Computed values

CaLu2SbN (space group P4/mmm) by GGA-PBEsol -> formation energy from the elements -1.0 eV per atom
HfZr3C2N2 (space group Cmmm) by r²SCAN -> formation energy from the elements -1.6 eV per atom
GaAlP2 (space group P2/m) by SCAN+rVV10 (remark: doubtful: it includes the strain energy of another functional's geometry) -> formation energy from the elements -0.4 eV per atom
In3SnGe2Sb3 (space group R3) by GGA-PBEsol -> formation energy from the elements 0.0 eV per atom
Hf2RuRh (space group Fm-3m) by r²SCAN -> formation energy from the elements -0.9 eV per atom
CaMg5As4 (space group P-3m1) by LDA -> formation energy from the elements -0.8 eV per atom
CuPSe (space group Pnma) by vdW-DF3-opt2 (remark: doubtful: it includes the strain energy of another functional's geometry) -> formation energy from the elements -0.1 eV per atom
CsRb3O4 (space group C2) by GAM (remark: doubtful: it includes the strain energy of another functional's geometry) -> formation energy from the elements -0.8 eV per atom